Q: What does r2SCAN+rVV10 give for Li2CdGeTe4 [I-4]?
A: The atomic volume is 31.1 Å^3/atom.